Relaxed structures from a DFT study of Cd on Ga's site next to Ge on Ga's site in GaN (P63mc)

They can include metastable forms and reference structures, such as a clean host or a free molecule. Learned potentials proposed many of the starting structures, and made any amorphous part.

A periodic cell (CdGa148GeN150, charge +1, net moment 1 μB), relaxed in HSEsol:
300
Lattice="15.8109 0 0 -7.9054 13.6926 0 0 0 15.4283" pbc="T T T"
Ga 0.002 1.798 0.029
Ga 3.162 1.827 0.002
Ga 6.32 1.825 -0.001
Ga 9.464 1.832 0.004
Cd -1.61 4.599 0.02
Ga 1.632 4.593 0.018
Ga 4.755 4.572 0.003
Ga 7.887 4.569 0.002
Ga 11.022 4.552 0.005
Ga -3.168 7.33 -0.001
Ga 3.17 7.312 -0.001
Ga 6.328 7.305 -0.001
Ga -4.752 10.049 0.003
Ga 4.747 10.032 0.001
Ga 7.904 10.038 -0.001
Ga 1.591 10.055 0.001
Ga 3.159 12.745 0.012
Ga -6.327 12.768 0.008
Ga -3.165 12.781 0
Ga -0.006 12.778 0.001
Ga 6.312 12.756 0.009
N -0.005 1.824 1.947
N 3.157 1.826 1.938
N 6.322 1.826 1.936
N 9.485 1.824 1.936
N 12.639 1.817 1.87
N 1.583 4.564 1.946
N 4.744 4.565 1.939
N 7.903 4.563 1.939
N 11.067 4.555 1.939
N -3.157 7.3 1.937
N 0.002 7.306 1.938
N 3.163 7.303 1.938
N 6.326 7.303 1.937
N 9.491 7.299 1.936
N -4.745 10.042 1.938
N -1.581 10.041 1.936
N 1.585 10.044 1.939
N 4.745 10.04 1.938
N 7.905 10.041 1.937
N -6.327 12.779 1.941
N -3.165 12.78 1.938
N -0.001 12.779 1.938
N 3.162 12.774 1.942
N 6.321 12.78 1.939
N -1.574 4.551 2.144
Ga 1.587 0.907 2.581
Ga 4.742 0.912 2.572
Ga 7.897 0.909 2.574
Ga 11.044 0.897 2.575
Ga 14.237 0.903 2.579
Ga 0.019 3.648 2.624
Ga 3.168 3.652 2.579
Ga 6.323 3.651 2.575
Ga 9.478 3.652 2.578
Ga 12.638 3.657 2.608
Ga -1.573 6.404 2.608
Ga 1.581 6.395 2.578
Ga 4.745 6.392 2.573
Ga 7.907 6.39 2.572
Ga 11.073 6.389 2.573
Ga -3.161 9.129 2.571
Ga 0.001 9.132 2.573
Ga 3.163 9.128 2.573
Ga 6.326 9.126 2.573
Ga 9.487 9.125 2.571
Ga -4.742 11.865 2.575
Ga -1.584 11.866 2.571
Ga 1.574 11.862 2.578
Ga 4.742 11.858 2.58
Ga 7.907 11.861 2.576
N 1.58 0.909 4.515
N 4.742 0.913 4.509
N 7.904 0.912 4.509
N 11.069 0.912 4.502
N 14.221 0.915 4.506
N 6.324 3.65 4.511
N 9.482 3.649 4.512
N 12.632 3.632 4.535
N 3.165 3.651 4.514
N -1.58 6.403 4.543
N 1.581 6.389 4.516
N 4.745 6.39 4.51
N 7.906 6.389 4.509
N 11.069 6.386 4.511
N -3.164 9.129 4.509
N 0.001 9.131 4.511
N 3.163 9.129 4.51
N 6.325 9.128 4.51
N 9.485 9.127 4.508
N -4.745 11.867 4.511
N -1.583 11.868 4.508
N 1.58 11.868 4.512
N 4.742 11.866 4.512
N 7.903 11.867 4.511
N 0.019 3.639 4.552
Ga 3.163 1.825 5.146
Ga 6.322 1.825 5.144
Ga 9.483 1.825 5.143
Ga -1.581 4.562 5.135
Ga 4.746 4.565 5.144
Ga 7.902 4.565 5.144
Ga 3.165 7.304 5.143
Ga 6.325 7.302 5.143
Ga 9.486 7.302 5.141
Ga -4.745 10.041 5.142
Ga -1.582 10.042 5.141
Ga 1.582 10.041 5.143
Ga 4.744 10.038 5.145
Ga 7.905 10.039 5.144
Ga -6.324 12.776 5.146
Ga -3.163 12.779 5.143
Ga -0.003 12.779 5.144
Ga 3.16 12.775 5.144
Ga 6.323 12.776 5.144
Ga 0.002 1.818 5.16
Ga 12.642 1.817 5.164
Ga 1.591 4.566 5.161
Ga 11.059 4.563 5.154
Ga -3.166 7.307 5.153
Ga 0.004 7.309 5.155
N -0.002 1.82 7.094
N 3.161 1.825 7.083
N 6.323 1.825 7.082
N 9.485 1.824 7.08
N 12.646 1.82 7.095
N -1.584 4.562 7.081
N 1.584 4.565 7.095
N 4.744 4.565 7.082
N 7.904 4.564 7.082
N 11.063 4.563 7.089
N -3.166 7.305 7.089
N 0.002 7.305 7.09
N 3.166 7.305 7.079
N 6.325 7.303 7.081
N 9.484 7.303 7.079
N -4.746 10.042 7.08
N -1.582 10.043 7.078
N 1.582 10.043 7.081
N 4.744 10.042 7.083
N 7.905 10.041 7.082
N -6.326 12.778 7.084
N -3.164 12.78 7.081
N -0.001 12.78 7.082
N 3.161 12.779 7.081
N 6.323 12.778 7.081
Ga 1.583 0.91 7.716
Ga 4.743 0.912 7.714
Ga 7.903 0.912 7.714
Ga 11.06 0.908 7.716
Ga 14.229 0.906 7.717
Ga 3.166 3.65 7.715
Ga 9.482 3.649 7.714
Ga -0.002 3.652 7.712
Ga 6.323 3.651 7.713
Ga 12.648 3.653 7.713
Ga -1.582 6.389 7.71
Ga 1.586 6.394 7.712
Ga 4.744 6.391 7.713
Ga 7.905 6.39 7.713
Ga 11.063 6.392 7.712
Ga -3.163 9.133 7.711
Ga -0.001 9.134 7.711
Ga 3.162 9.129 7.713
Ga 6.325 9.127 7.713
Ga 9.486 9.128 7.712
Ga -4.744 11.866 7.713
Ga -1.583 11.867 7.712
Ga 1.579 11.866 7.712
Ga 4.742 11.865 7.714
Ga 7.905 11.865 7.714
N 1.587 6.394 9.646
N 11.062 6.39 9.648
N -3.164 9.135 9.648
N -0.001 9.136 9.647
N 1.582 0.911 9.655
N 4.742 0.913 9.654
N 7.903 0.913 9.654
N 11.06 0.909 9.654
N 14.228 0.906 9.654
N 3.166 3.649 9.653
N 9.482 3.648 9.654
N -0.003 3.652 9.659
N 6.323 3.651 9.653
N 12.646 3.651 9.656
N -1.582 6.391 9.654
N 4.744 6.391 9.652
N 7.905 6.39 9.652
N 3.163 9.13 9.651
N 6.325 9.128 9.653
N 9.486 9.128 9.652
N -4.745 11.868 9.652
N -1.583 11.869 9.652
N 1.58 11.868 9.652
N 4.742 11.867 9.655
N 7.903 11.866 9.655
Ga -0.001 1.82 10.269
Ga 3.163 1.826 10.283
Ga 6.322 1.826 10.283
Ga 9.481 1.825 10.284
Ga 12.644 1.819 10.262
Ga -1.586 4.568 10.282
Ga 1.588 4.571 10.266
Ga 4.745 4.566 10.282
Ga 7.902 4.565 10.281
Ga 11.06 4.567 10.274
Ga -3.169 7.309 10.267
Ga 0.007 7.31 10.267
Ga 3.166 7.305 10.283
Ga 6.325 7.303 10.283
Ga 9.484 7.304 10.284
Ga -4.745 10.042 10.281
Ga -1.582 10.043 10.282
Ga 1.581 10.042 10.281
Ga 4.743 10.039 10.282
Ga 7.905 10.039 10.283
Ga -6.325 12.777 10.282
Ga -3.164 12.78 10.282
Ga -0.003 12.779 10.282
Ga 3.159 12.776 10.282
Ga 6.323 12.775 10.285
N -0.008 1.814 12.218
N 3.157 1.828 12.226
N 6.322 1.826 12.225
N 9.487 1.823 12.233
N 12.643 1.808 12.203
N -1.591 4.566 12.244
N 1.592 4.574 12.205
N 4.744 4.567 12.222
N 7.901 4.565 12.222
N 11.057 4.566 12.215
N -3.177 7.313 12.201
N 0.017 7.316 12.198
N 3.167 7.306 12.223
N 6.326 7.303 12.223
N 9.486 7.302 12.225
N -4.747 10.045 12.221
N -1.582 10.043 12.222
N 1.585 10.046 12.22
N 4.745 10.041 12.223
N 7.905 10.042 12.225
N -6.327 12.78 12.224
N -3.165 12.781 12.223
N -0.002 12.78 12.223
N 3.161 12.778 12.228
N 6.323 12.78 12.233
Ga 1.581 0.91 12.847
Ga 11.065 0.906 12.833
Ga 14.219 0.912 12.828
Ga 12.621 3.63 12.818
Ga 0.016 3.652 12.795
Ga 3.165 3.656 12.848
Ga -1.578 6.432 12.816
Ga 1.583 6.399 12.846
Ga 11.069 6.391 12.848
Ga -3.165 9.134 12.849
Ga 4.741 0.913 12.853
Ga 7.899 0.91 12.852
Ga 6.322 3.652 12.852
Ga 9.477 3.653 12.852
Ga 4.745 6.392 12.854
Ga 7.905 6.39 12.854
Ga 0.004 9.135 12.851
Ga 3.163 9.13 12.852
Ga 6.325 9.127 12.853
Ga 9.487 9.128 12.853
Ga -4.744 11.868 12.851
Ga -1.584 11.867 12.853
Ga 1.576 11.865 12.851
Ga 4.74 11.86 12.852
Ga 7.907 11.864 12.853
N 12.486 3.485 14.743
N 0.189 3.554 14.715
N -1.561 6.585 14.708
N 1.571 0.905 14.793
N 4.737 0.914 14.794
N 7.907 0.909 14.794
N 11.094 0.9 14.815
N 14.162 0.942 14.815
N 3.181 3.65 14.791
N 6.319 3.648 14.792
N 9.453 3.645 14.793
N 1.585 6.4 14.792
N 4.747 6.393 14.795
N 7.907 6.39 14.794
N 11.08 6.372 14.793
N 3.165 9.134 14.793
N 6.327 9.129 14.793
N 9.486 9.128 14.795
N -3.173 9.154 14.79
N 0.018 9.17 14.79
N -4.749 11.874 14.793
N -1.585 11.874 14.793
N 1.582 11.88 14.792
N 4.741 11.862 14.795
N 7.896 11.877 14.796
Ge 12.607 1.798 15.422
Ga 0.018 7.35 15.426
Ga 9.49 7.299 15.425
Ga -1.58 10.048 15.424

A periodic cell (CdGa148GeN150), relaxed in HSEsol:
300
Lattice="15.8109 0 0 -7.9054 13.6926 0 0 0 15.4283" pbc="T T T"
Ga 0.032 1.827 0.002
Ga 9.471 1.836 0.002
Cd -1.568 4.584 0.008
Ga 4.755 4.566 0.001
Ga 7.89 4.569 0.002
Ga 11.031 4.555 0.003
Ga 6.325 7.304 -0.001
Ga 4.745 10.031 0.001
Ga 7.903 10.04 -0.001
Ga -4.752 10.053 0.002
Ga 1.589 10.052 0.001
Ga 3.162 12.749 0.011
Ga -6.32 12.769 0.005
Ga -0.004 12.778 0.001
Ga 6.317 12.765 0.006
N 0 1.824 1.94
N 3.16 1.825 1.935
N 6.324 1.826 1.937
N 9.486 1.826 1.937
N 12.641 1.821 1.869
N 1.584 4.562 1.939
N 4.747 4.565 1.941
N 7.902 4.565 1.941
N 11.062 4.559 1.941
N -3.163 7.308 1.941
N 0 7.308 1.939
N 3.162 7.303 1.938
N 6.325 7.304 1.939
N 9.487 7.301 1.938
N -4.748 10.044 1.942
N -1.582 10.043 1.937
N 1.585 10.045 1.94
N 4.744 10.041 1.939
N 7.903 10.042 1.938
N -6.326 12.777 1.943
N -3.164 12.78 1.938
N 0 12.78 1.94
N 3.163 12.775 1.943
N 6.321 12.781 1.939
N -1.582 4.563 2.162
Ga 1.584 0.911 2.572
Ga 4.741 0.913 2.568
Ga 7.899 0.911 2.572
Ga 11.05 0.902 2.571
Ga 14.243 0.911 2.567
Ga 0.01 3.652 2.605
Ga 3.163 3.653 2.57
Ga 6.322 3.651 2.574
Ga 9.48 3.655 2.577
Ga 12.641 3.667 2.602
Ga -1.581 6.403 2.603
Ga 1.575 6.388 2.567
Ga 4.742 6.39 2.57
Ga 7.905 6.391 2.571
Ga 11.073 6.392 2.571
Ga -3.164 9.13 2.571
Ga 0 9.128 2.569
Ga 3.161 9.125 2.571
Ga 6.325 9.126 2.573
Ga 9.486 9.127 2.57
Ga -4.743 11.867 2.574
Ga -1.584 11.865 2.57
Ga 1.575 11.863 2.577
Ga 4.743 11.86 2.578
Ga 7.908 11.864 2.574
N 1.58 0.909 4.511
N 4.743 0.913 4.508
N 7.906 0.913 4.51
N 11.07 0.912 4.501
N 14.221 0.916 4.501
N 0.018 3.64 4.546
N 6.324 3.65 4.512
N 12.627 3.632 4.536
N 3.166 3.651 4.51
N 9.481 3.65 4.513
N -1.583 6.411 4.546
N 1.58 6.39 4.512
N 4.744 6.39 4.509
N 7.905 6.39 4.51
N 11.067 6.388 4.513
N -3.165 9.133 4.511
N 0.002 9.133 4.51
N 3.163 9.13 4.51
N 6.324 9.129 4.511
N 9.484 9.129 4.51
N -4.744 11.868 4.512
N -1.582 11.869 4.509
N 1.58 11.869 4.513
N 4.742 11.866 4.512
N 7.903 11.867 4.51
Ga 3.162 1.826 5.141
Ga 6.322 1.825 5.143
Ga 9.484 1.826 5.142
Ga -1.581 4.565 5.122
Ga 4.744 4.565 5.141
Ga 7.902 4.565 5.144
Ga 3.161 7.302 5.139
Ga 6.324 7.302 5.143
Ga 9.486 7.303 5.141
Ga -4.745 10.042 5.142
Ga -1.582 10.042 5.14
Ga 1.581 10.041 5.143
Ga 4.743 10.038 5.145
Ga 7.905 10.04 5.144
Ga -6.324 12.778 5.143
Ga -3.163 12.78 5.142
Ga -0.003 12.78 5.144
Ga 3.161 12.777 5.143
Ga 6.323 12.779 5.141
Ga 0.002 1.821 5.152
Ga 12.644 1.82 5.161
Ga 1.588 4.565 5.153
Ga 11.059 4.564 5.153
Ga -3.166 7.309 5.153
Ga 0.003 7.309 5.152
N -0.002 1.82 7.088
N 3.162 1.824 7.079
N 6.324 1.825 7.082
N 9.486 1.824 7.08
N 12.646 1.82 7.093
N -1.584 4.563 7.074
N 1.585 4.565 7.089
N 4.745 4.565 7.08
N 7.904 4.564 7.083
N 11.063 4.564 7.089
N -3.167 7.306 7.09
N 0.003 7.306 7.089
N 3.165 7.305 7.078
N 6.324 7.303 7.081
N 9.483 7.304 7.08
N -4.746 10.042 7.08
N -1.582 10.043 7.079
N 1.582 10.043 7.081
N 4.743 10.042 7.083
N 7.904 10.041 7.082
N -6.326 12.778 7.081
N -3.163 12.78 7.081
N -0.001 12.78 7.083
N 3.162 12.78 7.081
N 6.323 12.778 7.078
Ga 1.583 0.911 7.713
Ga 4.742 0.913 7.714
Ga 7.904 0.913 7.715
Ga 11.063 0.91 7.716
Ga 14.23 0.908 7.715
Ga -0.003 3.653 7.709
Ga 3.165 3.65 7.713
Ga 6.323 3.651 7.714
Ga 9.484 3.65 7.716
Ga 12.651 3.655 7.711
Ga -1.582 6.388 7.708
Ga 1.585 6.392 7.712
Ga 4.743 6.39 7.713
Ga 7.905 6.391 7.714
Ga 11.063 6.392 7.714
Ga -3.163 9.132 7.713
Ga -0.001 9.132 7.713
Ga 3.162 9.128 7.713
Ga 6.324 9.128 7.714
Ga 9.486 9.128 7.713
Ga -4.744 11.867 7.713
Ga -1.583 11.867 7.714
Ga 1.58 11.866 7.714
Ga 4.743 11.866 7.714
Ga 7.905 11.866 7.713
N 14.229 0.906 9.65
N 3.167 3.648 9.649
N -1.581 6.389 9.65
N 1.586 6.393 9.644
N 11.062 6.39 9.648
N -3.163 9.134 9.648
N -0.001 9.135 9.648
N 1.584 0.911 9.65
N 4.743 0.913 9.653
N 7.905 0.913 9.655
N 11.062 0.909 9.654
N 9.483 3.648 9.654
N -0.001 3.651 9.651
N 6.324 3.651 9.652
N 12.648 3.652 9.653
N 4.744 6.39 9.651
N 7.905 6.39 9.653
N 3.162 9.129 9.652
N 6.324 9.128 9.653
N 9.485 9.128 9.652
N -4.744 11.867 9.651
N -1.582 11.868 9.653
N 1.581 11.868 9.653
N 4.743 11.867 9.655
N 7.904 11.866 9.654
Ga 0.001 1.822 10.274
Ga 3.162 1.826 10.286
Ga 6.322 1.826 10.285
Ga 9.484 1.826 10.287
Ga 12.648 1.822 10.265
Ga -1.58 4.566 10.293
Ga 1.586 4.568 10.272
Ga 4.743 4.565 10.284
Ga 7.903 4.565 10.284
Ga 11.064 4.567 10.278
Ga -3.166 7.307 10.272
Ga 0.004 7.306 10.272
Ga 3.163 7.302 10.285
Ga 6.324 7.302 10.285
Ga 9.485 7.303 10.286
Ga -4.744 10.042 10.284
Ga -1.582 10.041 10.286
Ga 1.58 10.04 10.284
Ga 4.742 10.039 10.284
Ga 7.906 10.04 10.285
Ga -6.324 12.779 10.284
Ga -3.163 12.78 10.285
Ga -0.002 12.779 10.284
Ga 3.16 12.777 10.284
Ga 6.324 12.777 10.286
N -0.004 1.808 12.209
N 3.159 1.826 12.225
N 6.324 1.825 12.225
N 9.489 1.823 12.234
N 12.646 1.81 12.202
N -1.584 4.563 12.24
N 1.595 4.572 12.2
N 4.747 4.565 12.221
N 7.903 4.564 12.222
N 11.06 4.566 12.215
N -3.177 7.313 12.2
N 0.014 7.313 12.2
N 3.166 7.305 12.223
N 6.325 7.303 12.224
N 9.485 7.303 12.226
N -4.747 10.044 12.221
N -1.582 10.041 12.224
N 1.584 10.045 12.221
N 4.744 10.041 12.224
N 7.904 10.042 12.225
N -6.325 12.777 12.221
N -3.163 12.78 12.224
N -0.001 12.779 12.224
N 3.162 12.779 12.229
N 6.322 12.779 12.233
Ga 11.07 0.91 12.837
Ga 14.226 0.917 12.831
Ga 0.026 3.642 12.839
Ga 12.633 3.636 12.826
Ga -1.581 6.423 12.838
Ga 1.58 0.909 12.856
Ga 4.741 0.913 12.856
Ga 7.902 0.91 12.855
Ga 3.163 3.655 12.857
Ga 6.323 3.652 12.856
Ga 9.482 3.656 12.857
Ga 1.579 6.39 12.851
Ga 4.743 6.389 12.856
Ga 7.905 6.39 12.856
Ga 11.072 6.392 12.851
Ga -3.166 9.13 12.857
Ga 0.002 9.128 12.856
Ga 3.161 9.127 12.855
Ga 6.325 9.126 12.854
Ga 9.488 9.129 12.855
Ga -4.744 11.866 12.855
Ga -1.584 11.865 12.856
Ga 1.577 11.864 12.854
Ga 4.742 11.861 12.855
Ga 7.908 11.866 12.854
N 12.472 3.489 14.743
N 0.176 3.551 14.719
N -1.584 6.602 14.718
N 1.585 0.879 14.795
N 4.745 0.911 14.795
N 7.913 0.91 14.796
N 11.099 0.901 14.817
N 14.167 0.942 14.814
N 3.201 3.65 14.793
N 6.327 3.649 14.794
N 9.452 3.649 14.795
N 1.582 6.393 14.792
N 4.747 6.393 14.796
N 7.905 6.391 14.796
N 11.074 6.378 14.795
N 3.165 9.131 14.796
N 6.325 9.129 14.794
N 9.483 9.129 14.796
N -3.183 9.166 14.793
N 0.019 9.169 14.793
N -4.746 11.87 14.794
N -1.581 11.874 14.795
N 1.585 11.88 14.794
N 4.743 11.862 14.796
N 7.896 11.875 14.797
Ga 3.16 1.826 15.42
Ga 6.323 1.826 15.426
Ge 12.618 1.809 15.416
Ga 1.609 4.556 15.42
Ga -3.163 7.337 15.423
Ga 0.004 7.335 15.419
Ga 3.16 7.301 15.425
Ga 9.49 7.3 15.425
Ga -1.583 10.043 15.422
Ga -3.164 12.779 15.426
